DFT results

| Formula | System | Method | Remark | Harmonic frequency [cm⁻¹] |
|---|---|---|---|---|
| α-cristobalite SiO2(101) with 4.9 single silanols per nm² | band of the torsion of OH bonded to Si (one mode per cell) at the reacting site after the step O-H* + Hf(NEt2)4 → O-Hf(NEt2)3* + HNEt2, 1.6 nm² cell | rev-vdW-DF2 | such values missed their lab check in r2SCAN+rVV10; the product may have lower forms | 969 |